formula & symmetry & system & theory & remark & result & lab value \\
\hline
NiSBr & - & nanosheet, with the lattice vectors of CrSBr & DFT-PBE & - & D(E) averaged from about 0.2 eV below to about 0.2 eV above E$_F$ 0.603 states/eV per atom & - \\
manganese mononitride & No. 225 & - & WC & not the ground state & D(E) averaged from about 0.2 eV below to about 0.2 eV above E$_F$ 0.600 states/eV per atom; mean magnitude of the group velocity on the Fermi surface 5.121 10⁵ m/s; degree of spin polarisation around E$_F$ -21.02 %; max. atomic spin moment m$_s$ 2.486 μB & MnN (θ, tetragonally distorted rocksalt, I4/mmm): ordered moment 3.3 μB (for Mn, 298 K, neutron powder diffraction) \\
NiCu intermetallic & No. 187 & - & DFT-PBEsol & doubtful & D(E) averaged from about 0.2 eV below to about 0.2 eV above E$_F$ 0.839 states/eV per atom & - \\
Ag$_3$Cd intermetallic & No. 194 & - & revTPSS & - & D(E) averaged from about 0.2 eV below to about 0.2 eV above E$_F$ 0.223 states/eV per atom & - \\
fcc lanthanum metal & No. 225 & - & DFT-PBEsol & doubtful & D(E) averaged from about 0.2 eV below to about 0.2 eV above E$_F$ 1.879 states/eV per atom & - \\
titanium cobalt nickel silicide (Ti$_3$Co$_2$NiSi$_3$) & No. 38 & uniaxial [100] strain of +3%, laterally clamped & DFT-PBEsol & - & D(E) averaged from about 0.2 eV below to about 0.2 eV above E$_F$ 0.745 states/eV per atom; uniaxial tensile stress (negative in compression) 8.544 GPa & - \\
PbBi2SnO6 & P4/mmm & - & DFT-r2SCAN & - & D(E) averaged from about 0.2 eV below to about 0.2 eV above E$_F$ 0.150 states/eV per atom & - \\
L12 TiZn3 & Pm-3m & - & DFT-PBEsol & - & D(E) averaged from about 0.2 eV below to about 0.2 eV above E$_F$ 0.774 states/eV per atom; mean magnitude of the group velocity on the Fermi surface 3.589 10⁵ m/s & - \\